Calculated properties

crystal, space group, method, formation energy [eV/atom]
NbBSe, #166, r2SCAN+rVV10, -0.9